Simulation summary

PBEsol predicts that TiHfCN (P4/mmm) (-1.6% uniaxial strain parallel to [001]) has a lowest Γ-point phonon frequency excluding acoustic modes (imaginary reported as negative) of 227.3 cm^-1.
PET-MAD-S 1.6 (machine-learned potential) gives Hf3Zr2N5 (C2/m) a lowest Γ-point phonon frequency excluding acoustic modes (imaginary reported as negative) of 103.8 cm^-1.